Computed values

Ru(0001) surface with a 1/4 ML p(2×2) oxygen adlayer in hcp hollow sites, C atom (bonded to 3 H and C; C-C 1.53 Å) of intact adsorbed SiMe3(NEt2), coverage 0.99 per nm²
functional: PBEsol ΔSCF on r²SCAN+rVV10 geometries
remark: its lab check passed, but had no case like this
binding energy of the C 1s photoemission line (zero at the Fermi level, calibrated using one measured line): 284.16 eV

a-In-Zn-O (In:Zn = 1:3) containing an F_i defect, at a site where it rests at charge -1 as a fluoride ion, with F bonded to Zn at 2.03 Å, Zn at 2.07 Å, Fermi level at the conduction band minimum, against ½F2
functional: HISS
remark: a learned potential made the glass; not checked against measurements; one site in one model
ΔEf (charge -1): -3.31 eV

electron-impact fragmentation of SiF2Cl2 gas into the cation SiFCl2⁺ and the atomic anion F⁻
functional: r²SCAN-D4//ωB97X-D3(BJ)
remark: not checked against measurements
thermodynamic threshold energy at 0 K: 11.58 eV

intermetallic ZrAu3 (space group Pmmn), with the a axis shorter than b
functional: r²SCAN + spin-orbit coupling
remark: not checked against measurements
(ρ₀λ)_a, constant mean free path: 19.0 ×10⁻¹⁶ Ω m²
ρ₀λ product along b (constant mean free path approximation): 10.4 ×10⁻¹⁶ Ω m²
product of bulk resistivity and electron mean free path for current along c, with constant mean free path: 20.9 ×10⁻¹⁶ Ω m²
(ρ₀λ)_avg, average over transport directions, constant mean free path: 15.2 ×10⁻¹⁶ Ω m²

Si dangling bond (backed by two C and one N) with added H near the interface of nitrided SiO2 on 4H-SiC(11-20), 0.7 Å into the 4H-SiC from interface 1
functional: HISS
remark: one site in one model; shallow levels aren't counted; a lower structure may be missing
energetically favoured defect charge q throughout the energy gap of 4H-SiC: 0.00 e

Ni(111) with adsorbed CH2NHCHC
functional: r²SCAN+rVV10//rev-vdW-DF2
remark: the same calculation in rev-vdW-DF2 missed its lab check
formation energy w.r.t. CH4(g) + NH3(g) + H2(g): 4.20 eV

amorphous In-Ga-Zn oxide (In:Ga:Zn = 1:2:1), O atom (bonded to 3 In and 1 Zn; 3.38 Å from the defect) at an O vacancy holding one H (charge -1; as H on metal; the missing O was bonded to 3 Ga; nearest metals In at 1.6 Å, Zn at 1.7 Å, In at 2.6 Å, Ga at 2.7 Å and Zn at 3.9 Å)
functional: LAK on r²SCAN geometries
remark: such values missed their lab check; a learned potential made the glass; metals trap two of the electrons, and in HSE06 such forms are almost never as stable as charge +1
nuclear quadrupole coupling constant C_Q of ¹⁷O: -2.23 MHz

near-interface N dangling-bond defect (N bonded to two Si) with additional H in Si2N2O/Si(001), 0.4 Å into the amorphous Si2N2O from interface 1
functional: HISS
remark: one site in one model; a lower structure may be missing; not checked against measurements
binding energy with respect to atomic H (positive = exothermic binding), q = +1 → +1: 1.92 eV
Eb vs. free H atom (EF = EV of Si, positive if bound): 2.37 eV
energy gained on binding a free hydrogen atom when the Fermi level lies at silicon mid-gap: 3.07 eV

a-MgSiO3, reaction Si-O + NH3 → Si-NH2 + H-O of one molecule with one Si-O bond, at one 1.56 Å bond picked for a low transition state and for a low product, with the attacked Si bonded to 4 O, and the leaving O to 1 Si and 1 Mg at an angle of 135° to the bond, with the molecule beside it, before it reacts
functional: r²SCAN+rVV10
remark: a learned potential made the glass; other bonds change too
atoms-in-molecules (AIM) charge on the Si undergoing attack: 3.21 e
net Bader charge on the departing O: -1.60 e
Bader charge q of the N from the incoming molecule: -1.32 e
Bader charge on the transferred H atom: 0.47 e

amorphous InGaZnO_x (In/Ga/Zn molar ratio 1/1/4), O atom (bonded to 3 In and 1 Zn; 3.21 Å from the defect) at an O vacancy (charge +2; the missing O was bonded to 1 In, 1 Ga and 1 Zn; nearest metals In at 2.2 Å, Zn at 2.3 Å, Ga at 2.8 Å, Zn at 3.1 Å and Zn at 3.4 Å)
functional: r2SCAN
remark: not checked against measurements; a learned potential made the glass; without the cell's charged background, about 0.2 eV higher per unit of positive charge; with the core hole its sign may differ
initial-state O 1s core-level shift (CLS) from the mean O binding energy in the defect-free film: 0.55 eV
O 1s BE shift (initial state only, same atom, defective minus pristine): 0.21 eV

CCCHCHCCO* fragmentation step giving CCHCHCC* + CO* on an Mo(111) slab
functional: rev-vdW-DF2
remark: the saddle has no imaginary mode on a rigid slab
d(C–C) at the saddle point for the bond being cleaved: 2.50 Å
q_Bader(ads) at the TS: -3.23 e
ZPE correction to Ea,fwd: -0.05 eV

pseudomorphic Os on Ta(110)
functional: PBEsol
remark: the same calculation in r2SCAN+rVV10 missed its lab check on wetting
ΔE per atom for adding monolayer 1 from unstrained bulk metal (< 0 for wetting): 0.25 eV
ΔE per atom for adding monolayer 2 from unstrained bulk metal: 0.93 eV
ΔE per atom for adding monolayer 3 from unstrained bulk metal: 0.55 eV
change in surface energy on adding the first monolayer, relative to the bulk metal: 0.53 J m-2
binding energy per atom of the first monolayer relative to free atoms (positive = bound): 9.21 eV
burial energy per atom of the first monolayer, below the substrate's top layer: -0.25 eV